* SrZrTe3 (Pnma): r²SCAN+rVV10 magnetization M 0.00 μB/atom
* HgHfN2 (R-3m): r²SCAN+D4 magnetization M 0.00 μB/atom
* Th2NbVS6 (P2_1/c): DFT (r2SCAN) magnetization M 0.00 μB/atom
* NaCaSbO4 (P21): DFT (r2SCAN) magnetization M 0.00 μB/atom
* Li4Ni3Fe4O11 (P1): r²SCAN+U magnetization M 0.00 μB/atom
* Fe4PSe3 (P4mm): r²SCAN+rVV10 magnetization M 0.00 μB/atom
* NaMnF3 (P1): DFT (r2SCAN) magnetization M 0.67 μB/atom
* Tb2Au2Sn (P4/mbm): DFT (PBE) (remark: 4f moments left out) magnetization M 0.00 μB/atom
* TiB12 (Fm-3m): DFT (PBE) magnetization M 0.00 μB/atom
* SrIF (Pnma): HSEsol magnetization M 0.00 μB/atom
* (Se3S3)(Cl2)3 (R3): r²SCAN+D4 magnetization M 0.00 μB/atom
* NaRh4S8 (R3m): DFT (r2SCAN) (remark: the magnetic order is undecided) magnetization M 0.14 μB/atom
* K2SnBr6 (P2_1/c): DFT (r2SCAN) magnetization M 0.00 μB/atom
* LiSr2TiN3 (P4/nmm): DFT (r2SCAN) magnetization M 0.00 μB/atom
* Cr2VTe4 (C2/m): DFT (PBE) magnetization M 0.46 μB/atom
* MnB2O4 (I-4): r²SCAN+U magnetization M 0.00 μB/atom
* CaAl2As2 (R-3m): r²SCAN+rVV10 magnetization M 0.00 μB/atom
* Li4CrF6 (Cmmm): r²SCAN+U magnetization M 0.00 μB/atom
* Mn8Co3Ni5 (Pm-3m): DFT (r2SCAN) magnetization M 2.31 μB/atom
* Rb3NiF6 (C2/m): r²SCAN+U (remark: the magnetic order is undecided) magnetization M 0.00 μB/atom
* LiSmSn2 (Cmcm): DFT (r2SCAN) (remark: 4f moments left out) magnetization M 0.00 μB/atom
* NaBaP (P-62m): LAK magnetization M 0.00 μB/atom
* CsCuS2 (Immm): DFT (r2SCAN) magnetization M 0.12 μB/atom
* Th2Ru3Ir3B4 (Cmmm): DFT (r2SCAN) magnetization M 0.02 μB/atom